First-principles data

| crystal | symmetry | method | volume [Å³/atom] |
|---|---|---|---|
| AuYOTe | P4/nmm, #129 | DFT-r2SCAN | 20 |